With r2SCAN+rVV10, we obtain for a (0001) slab of tungsten disulphide (space group P63/mmc, #194) (2H polytype, 25.0 Å slab, relaxed in the 1×1 cell, cut between atomic planes 3.12 Å apart, with S outermost on both sides, for the W atom 1.56 Å below the outermost atom) an outward displacement from the bulk site of 0.00 Å, a lateral displacement from the bulk site of 0.00 Å, a Bader charge of 1.42 e and a shortest W-S distance of 2.406 Å.
With DFT-PBEsol, we obtain for the open [11-2] step on the (111) surface of nickel (space group Fm-3m, #225) (Ni atom coordinated by 10 atoms within 2.94 Å, non-reconstructed (354) vicinal with single-height steps separating terraces of width 9.8 Å) an outward displacement from the bulk site (normal to the vicinal surface) of 0.04 Å, a mean change in its bond lengths from the bulk of -0.1 %, a centre of its occupied d states (relative to the Fermi level) of -1.90 eV and an atomic magnetic moment of 0.66 μB.
Calculations on a kink in the step along [1-11] on the (110) surface of RuAl (space group Pm-3m) (unreconstructed, from the vicinal (6 5 -2) surface with kinks 8.6 Å apart and terraces 8.0 Å wide, the sort of kink that has 0.5 fewer Al atoms than the crystal and its terraces would have, for the Ru atom with 8 neighbours within 3.09 Å) with DFT-PBEsol yield an outward displacement from the bulk site (normal to the vicinal surface) of -0.21 Å, a mean change in its bond lengths from the bulk of -3.3 % and a centre of its occupied d states (relative to the Fermi level) of -1.92 eV.
Calculations on the open [11-2] step on the (111) surface of platinum (space group Fm-3m, #225) (Pt atom coordinated by 10 atoms within 3.32 Å, non-reconstructed (243) vicinal with single-height steps separating terraces of width 8.3 Å) with DFT-PBEsol yield an outward displacement from the bulk site (normal to the vicinal surface) of 0.19 Å, a mean change in its bond lengths from the bulk of 0.5 % and a centre of its occupied d states (relative to the Fermi level) of -2.91 eV.
Calculations on a (100) slab of titanium disilicide (space group Cmcm, #63) (C49, lattice axes ordered a < c < b, slab 15.9 Å, 1×1 surface cell relaxed, cleavage plane through a shared atomic layer, 1 Ti and 1 Si per cell exposed on one side versus 1 Ti and 3 Si on the other, side exposing 1 Ti and 1 Si per cell, Si site 1.65 Å beneath the top atom) with DFT-r2SCAN (remark: r2SCAN probably overstates the clean faces' magnetism) yield an outward displacement from the bulk site of 0.05 Å, a lateral displacement from the bulk site of 0.05 Å, a Bader charge of -0.54 e, a shortest Si-Si distance of 2.429 Å and an atomic magnetic moment of 0.01 μB.
Calculations on a (0001) slab of tin(IV) sulfide (space group P-3m1, #164) (1T polytype, 17.9 Å slab relaxed in a 1×1 surface cell, cleaved between atomic planes 3.03 Å apart, S-terminated on both sides, Sn atom 1.46 Å below the topmost atom) with r2SCAN+rVV10 yield an outward displacement from the bulk site of 0.00 Å, a lateral displacement from the bulk site of 0.00 Å, a Bader charge of 1.67 e and a shortest Sn-S distance of 2.572 Å.
Calculations on the (10-10) surface of HfB2 (space group P6/mmm) (AlB2-type structure, 16.3 Å slab, relaxed in the 1×1 cell, cut between atomic planes 0.91 Å apart, with Hf outermost on one side and B on the other, on the side cut with B outermost, for the outermost B atom) with DFT-r2SCAN (remark: r2SCAN probably overstates the clean faces' magnetism) yield an outward displacement from the bulk site of -0.29 Å, a lateral displacement from the bulk site of 0.00 Å, a Bader charge of -0.77 e and a shortest B-B distance of 1.656 Å.
Calculations on a (01-12) slab of tantalum mononitride (space group P-6m2, #187) (WC-type structure, 16.3 Å slab relaxed in a 1×1 surface cell, cleaved between planes 0.42 Å apart, N-terminated on one side and Ta-terminated on the other, on the Ta-terminated face, for the N atom 1.98 Å below the topmost atom) with DFT-r2SCAN (remark: r2SCAN probably overstates the clean faces' magnetism) yield an outward displacement from the bulk site of 0.00 Å, a lateral displacement from the bulk site of 0.01 Å, a Bader charge of -1.60 e, a shortest N-Ta distance of 2.119 Å and an atomic magnetic moment of 0.01 μB.
Calculations on a (110) slab of BTO (space group P4mm, #99) (tetragonal perovskite structure, 16.8 Å slab, relaxed in the 1×1 cell, a cut that shares one atomic plane's atoms between the two sides, with O outermost on both sides, for the Ti atom 1.26 Å below the outermost atom) with DFT-r2SCAN (remark: in r2SCAN the structure is unstable, or nearly so, even before it's strained; may depend on the slab's thickness) yield an outward displacement from the bulk site of -0.11 Å, a lateral displacement from the bulk site of 0.15 Å, a Bader charge of 2.17 e and a shortest Ti-O distance of 1.746 Å.
Calculations on a kink in the [1-11]-oriented step on the (110) surface of nickel monoaluminide (space group Pm-3m, #221) (unreconstructed stepped (10 7 -2) surface, kink–kink distance 11.6 Å, terrace width 8.5 Å, kink deficient in aluminum by 0.5 atoms with respect to bulk and terrace stoichiometry, mean of the Al atoms having 12 neighbours inside 2.98 Å) with DFT-PBEsol yield an outward displacement from the bulk site (normal to the vicinal surface) of 0.15 Å and a mean change in its bond lengths from the bulk of 0.9 %.